zinc selenide (F-43m, No. 216), (111) ISF, 10×10²⁰ e⁻/cm³ in the conduction band by LDA on r²SCAN geometries (remark: not checked against measurements) → fault energy per unit area 29.7 mJ/m²
H2S adsorbed on an α-cristobalite SiO2(101) slab carrying 4.9 OCH3 per nm², molecular adsorbate, areal density 0.61 nm⁻² by HSE06-D3//r²SCAN+rVV10 (remark: not checked against measurements; distant slab atoms move, so it may depend on the cell's size) → E_ad (negative values indicate attraction to the surface) -0.32 eV
cubic indium(III) oxide, B at the O position (B_O) by r²SCAN with HSE06 band edges (remark: an unsure finite-size correction; a charge may not be stable; the host's gap may be too narrow; the carriers probably lie mostly on the host's atoms) → (4+/5+) defect level above the top of the valence band 1.64 eV, (4+/5+) defect level below the bottom of the conduction band 0.96 eV, (3+/4+) defect level above the top of the valence band 1.75 eV, (3+/4+) defect level below the bottom of the conduction band 0.86 eV
gallium nitride, Ni interstitial (Ni_i), charge +1, spin 1/2, about Cs symmetry, nucleus: Ga with 4 N at 1.93 to 1.95 Å, 3.84 Å from the atom with the most spin by DD-PBE0 on HSE06 geometries → ⁶⁹Ga nuclear quadrupole coupling eQV_zz/h 8.12 MHz, Voronoi spin population of the atom 0.001 electrons
zinc sulphide (F-43m, No. 216), (111) ISF, 10×10²⁰ e⁻/cm³ in the conduction band by r2SCAN → expansion normal to the fault plane 0.023 angstrom
initially bare (10-10) surface of wurtzite ZnO, with 0.7 nm⁻² O each replaced by 2 Br, reaction O(surface) + Br2(g) → 2 Br(surface) + 1/2 O2(g), cell area 1.34 nm² by r²SCAN+rVV10 (remark: not checked against measurements) → average reaction energy from zero to this coverage -1.35 eV
NbB2 (P6/mmm), Ru migration by the vacancy mechanism, on Nb's site, paired with a vacancy of Nb by optB86b-vdW on r²SCAN geometries (remark: not checked against measurements) → solute–vacancy binding energy (positive = attractive) -0.02 eV
gaseous tungsten hexafluoride (WF6), F atom (bonded to W; one of 6 alike), free molecule by r²SCAN ΔSCF on r²SCAN+rVV10 geometries (remark: its lab check passed, but lacked some of these elements) → F 1s core-electron binding energy (CEBE) relative to vacuum after calibration to a single measured line 693.39 eV, F 1s binding energy minus that of F bonded to H in gaseous HF -0.92 eV, initial-state component of the F 1s binding energy shift with respect to F bound to H in gaseous HF 1.59 eV, screening contribution to the F 1s binding energy shift with respect to F bound to H in gaseous HF -2.51 eV